Calculated properties

Compound	Symmetry	Case	Method	Remark	Ionization potential [eV]
monoclinic Hf₃ZrS₂Se₆	Pm, #6	ultrathin sheet, 1 layer	rVV10	-	5.82
AgInS2	Pna21	(100) surface, 10.5 Å film	r2SCAN meta-GGA	-	5.92
(11-20)-oriented hexagonal BaTlSb surface	P6₃mc, #186	9.7 Å film	HSE06 hybrid DFT	-	3.58
CdHg2SeO6	P-1	(100) surface, 11.9 Å film	r2SCAN meta-GGA	-	7.18
CuBiO₃	-	(100) slab, about 10 Å thick (on the ordered crystal's own axes), with As for the outermost Bi	DFT (PBEsol)	-	6.49
(100)-oriented orthorhombic CaPbO₃ surface	-	8.9 Å film	r2SCAN meta-GGA	-	6.41
orthorhombic NaCN₄H₃O	Pmma, #51	ultrathin sheet, 1 layer	r2SCAN meta-GGA	-	6.77
(010)-oriented monoclinic Ge₃Si surface	P2₁/m, #11	11.8 Å film, hydrogen-capped	sX-LDA	-	4.69
(11-20)-oriented hexagonal Sr₂CoCuP₂ surface	P-6m2, #187	7.8 Å film	HSE12s	-	3.39
SrGeN2	I-42d	(110) surface, 6.0 Å film	DFT (PBEsol)	-	3.96
(010)-oriented orthorhombic RbK₂I₃ surface	Immm, #71	10.7 Å film	DFT (PBEsol)	-	5.66
(001)-oriented tetragonal LiLuF₄ surface	-	10.5 Å film	WC	-	8.56
(100)-oriented orthorhombic BeCdSe₂ surface	Pmn2₁, #31	11.7 Å film	HSE06 hybrid DFT	-	6.39
Ga₂TeS	-	neutral S vacancy (VS) in a sheet, 32-atom cell	r2SCAN meta-GGA	-	5.45
(11-20)-oriented rhombohedral NiCuF₆ surface	R-3, #148	9.7 Å film	HSEsol	doubtful: this k-mesh is coarse for a metal	10.69
(11-20)-oriented rhombohedral Cs₄KH₅ surface	R-3m, #166	8.6 Å film	DFT-LDA	-	2.73